Q: What does derived from HSE06, and from the study of self-trapping (r2SCAN+rVV10, with the carrier's self-interaction removed), with any spin-orbit correction give for Cu(CO)(HSO₄) (space group #14)?
A: The computed E_g (incl. any SOC shift) − STH level depth is 2.10 eV.

Q: What does derived from HSE06, and from the study of self-trapping (r2SCAN, with the carrier's self-interaction removed), with any spin-orbit correction give for α-alumina (space group #167)?
A: The computed E_g (incl. any SOC shift) − STH level depth is 5.73 eV.

Q: What does derived from HSE06, and from the study of self-trapping (r2SCAN+rVV10, with the carrier's self-interaction removed), with any spin-orbit correction give for silicon nitride imide (space group #36)?
A: The computed E_g (incl. any SOC shift) − STH level depth is 5.67 eV.

Task: estimate the derived from HSE06, and from the study of self-trapping (r2SCAN, with the carrier's self-interaction removed), with any spin-orbit correction result for beta-lithium phosphate.
Answer: computed E_g (incl. any SOC shift) − STH level depth 5.40 eV

Task: estimate the derived from HSE06, and from the study of self-trapping (r2SCAN, with the carrier's self-interaction removed), with any spin-orbit correction result for Ca4Ta2O9 (space group P-3c1).
Answer: computed E_g (incl. any SOC shift) − STH level depth 3.95 eV

Q: What does derived from HSE06, and from the study of self-trapping (r2SCAN, with the carrier's self-interaction removed), with any spin-orbit correction give for K₆OI₄ (space group #167)?
A: The computed E_g (incl. any SOC shift) − STH level depth is 1.73 eV.

Q: What does derived from HSE06, and from the study of self-trapping (r2SCAN, with the carrier's self-interaction removed), with any spin-orbit correction give for potassium thiocyanate (space group #62)?
A: The computed E_g (incl. any SOC shift) − STH level depth is 3.08 eV.

Q: What does derived from HSE06, and from the study of self-trapping (r2SCAN, with the carrier's self-interaction removed), with any spin-orbit correction give for Mg3NF3 (space group Pm-3m)?
A: The computed E_g (incl. any SOC shift) − STH level depth is 2.74 eV.

Task: estimate the derived from HSE06, and from the study of self-trapping (r2SCAN, with the carrier's self-interaction removed), with any spin-orbit correction result for ordered Sr₀.₈Ca₀.₂Cl₂ (space group #71).
Answer: computed E_g (incl. any SOC shift) − STH level depth 3.50 eV

Task: estimate the derived from HSE06, and from the study of self-trapping (r2SCAN+rVV10, with the carrier's self-interaction removed), with any spin-orbit correction result for Rb₂SiS₃ (space group #12).
Answer: computed E_g (incl. any SOC shift) − STH level depth 2.68 eV

Q: What does derived from HSE06, and from the study of self-trapping (r2SCAN, with the carrier's self-interaction removed), with any spin-orbit correction give for Bi₂Ge₂O₇ (space group #12)?
A: The computed E_g (incl. any SOC shift) − STH level depth is 1.71 eV.

Q: What does derived from HSE06, and from the study of self-trapping (r2SCAN+rVV10, with the carrier's self-interaction removed), with any spin-orbit correction give for Ba2CuScO4 (space group P4/mmm)?
A: The computed E_g (incl. any SOC shift) − STH level depth is 2.23 eV.